First-principles data

As measured, HfS2 (P-3m1) has a bulk modulus of 31.9 GPa. r2SCAN+D3(BJ) predicts that CdI2-type hafnium disulfide has an incompressibility of 40 GPa.